Computed values

Q: What does ωB97M-V without VV10//ωB97X-D3(BJ) give for gaseous RhCp(C2Me2) (name: (2-butyne)(cyclopentadienyl)rhodium) (remark: not checked against measurements)?
A: The static electronic polarizability (α$_{xx}$ + α$_{yy}$ + α$_{zz}$)/3 is 20.7 Å³.

Q: What does LC-ωPBE-D3(BJ)/SMD//B3LYP-D4 give for aqueous-phase Si–C scission by OH⁻ in the Si(OH)$_3$-CH$_2$SiH$_3$ cluster model of SiC or SiCO (2 additional explicit water molecules, 1 M etchant, associative mechanism) (remark: this method missed its lab check; the change with temperature is unreliable)?
A: The log10 of the pseudo-first-order Eyring rate constant per bond in s⁻¹ at 80 °C and 1 mol/L etchant is -3.4.

Q: What does RPBE//r²SCAN+rVV10 give for the reaction Ga(HCOO)3* + 3 H* (on O) → Ga vacancy holding 3 H + Ga(HCOO)3(g) at a top Ga atom (originally bonded to 3 O) on adsorbate-free β-Ga$_2$O$_3$(010) (surface unit cell of 1.37 nm²) (remark: not checked against measurements; a state may be metastable; the surface is metastable, as it has a lower form)?
A: The desorption energy (E$_{des}$) of the etch product is 2.22 eV.

Task: estimate the HSE06 on r²SCAN geometries result for an O atom (bonded to 3 In and 1 Ga; 3.18 Å from the defect) at interstitial H (charge -1; as H on metal; nearest metals In at 1.9 Å, In at 2.1 Å, In at 2.9 Å, In at 3.0 Å and Zn at 3.4 Å) in non-crystalline In–Ga–Zn oxide with [In]:[Ga]:[Zn] = 4:1:1 (remark: such values missed their lab check; a learned potential made the glass; usually not the lowest form at this charge).
Answer: ¹⁷O quadrupole coupling constant (C_Q) 1.62 MHz

Q: What does r²SCAN on HSE06 geometries give for Ir on Si's site in alpha-quartz SiO2 (space group P3221) (charge 0, spin 3/2, about C1 symmetry, nucleus: O with 1 Si at 1.61 Å and 1 Ir at 1.84 Å, 1.84 Å from the atom with the most spin) (remark: in a test radical the isotropic part was over 25% off the all-electron value)?
A: The Fermi contact hyperfine coupling a$_{iso}$ of ¹⁷O is -14.7 MHz and the axial component of the ¹⁷O hyperfine tensor, (A∥ − A$_{iso}$)/2 is 7.36 MHz.

Q: What does r²SCAN ΔSCF on r²SCAN+rVV10 geometries give for a surface Ti atom (bonded to 5 N, and to I of the adsorbate; level with the adsorbate-free surface's top heavy atom; one of 2 alike) beside intact adsorbed SiH2I2 on pristine TiN(100) (surface coverage 0.86 nm⁻²) (remark: its lab check passed, but had no case like this; partly dissociated, with a bond stretched by over 18%)?
A: The binding energy offset of the titanium 2p3/2 photoemission peak from the substrate's own peak is 0.26 eV, the Ti 2p3/2 core-level shift excluding final-state screening, relative to the same line of the substrate is 0.35 eV and the Ti 2p3/2 XPS shift due to final-state effects, measured from the substrate's own peak is -0.09 eV.

Task: estimate the r²SCAN with semicore states result for an O atom (bonded to 2 In and 1 Ga at 1.86 to 2.13 Å) (the higher in coupling of 2 such) in amorphous indium-gallium oxide (2:1 In:Ga) (non-defective cell, melt-quench realization 1) (remark: such values missed their lab check; a learned potential made the glass).
Answer: ¹⁷O quadrupole coupling constant (C_Q) 5.79 MHz

Task: estimate the r2SCAN result for InGaZnO$_4$ (R3m) containing 3.1×10²¹ cm⁻³ of Zr_In defects (25% of In sites) (Ga/Zn layer-ordered crystal, periodic neutral dopants, pristine r2SCAN cell, no SOC) (remark: the same calculation in HSE06 missed its lab check).
Answer: Burstein–Moss shift ΔE$_{BM}$ (undoped host, rigid bands, same electron concentration) 1.984 eV, optical effective mass m*$_{opt}$ from rigidly filling the undoped host's conduction band with as many electrons 0.659 m_e and rigid-band unscreened plasma energy of the pristine host at equal electron density 2.53 eV

Task: estimate the HSE06 result for interstitial H in h-BN (space group P63/mmc) (at the measured lattice, charge 0, spin 1/2, about C3v symmetry, nucleus: B with 1 H at 1.37 Å and 3 N at 1.48 Å, 1.37 Å from the atom with the most spin) (remark: this charge is never the stable one; in a test radical the isotropic part was over 25% off the all-electron value).
Answer: ¹¹B isotropic HFCC -28.1 MHz and ¹¹B anisotropic hyperfine constant b (A∥ = a + 2b) 8.84 MHz

Q: What does HSE06 on r²SCAN geometries give for a Ga atom (with a share of the trapped electrons; neighbours O at 1.90, 1.95 and 1.97 Å; nearest metal In at 2.76 Å; 1.08 Å from the defect) at an O vacancy (charge 0; the missing O was bonded to 2 In and 1 Ga; nearest metals Ga at 1.1 Å, In at 2.0 Å, In at 3.0 Å, Zn at 3.2 Å and In at 3.6 Å) in amorphous InGaZnO4 (cooled at 270 K/ps) (remark: such values missed their lab check; a learned potential made the glass; includes a lasting rearrangement of the glass)?
A: The gallium-71 quadrupolar coupling C_Q is -24.2 MHz and the electric-field-gradient (EFG) asymmetry η is 0.53.

Q: What does r2SCAN give for an In atom (neighbours O at 2.12, 2.12, 2.13, 2.18, 2.39 and 2.50 Å; nearest metal Zn at 3.01 Å; 5.82 Å from the defect) at an O vacancy holding one H (charge 0; as H on metal; the missing O was bonded to 2 In, 1 Ga and 1 Zn; nearest metals Ga at 2.0 Å, In at 2.1 Å, In at 2.2 Å, Zn at 2.4 Å and In at 3.4 Å) in non-crystalline In–Ga–Zn oxide with [In]:[Ga]:[Zn] = 5:1:3 (remark: a learned potential made the glass; this form is never the stable one in HSE06)?
A: The s contribution to the local spin moment in the PAW sphere is 0.001 electrons, the p-orbital spin population in the atom's PAW sphere is 0.001 electrons and the local d spin magnetization in the PAW sphere is 0.000 electrons.

Task: estimate the r²SCAN+rVV10//rev-vdW-DF2 result for cyclo[C(C(C)(CH$_3$))CHCHC(CH$_3$)CHCH]* → cyclo[C(C(C)(CH$_3$))CHCHC(CH$_2$)CHCH]* + H* on Ru(0001) (remark: the same calculation in rev-vdW-DF2 missed its lab check).
Answer: activation energy from the adsorbed reactant 0.50 eV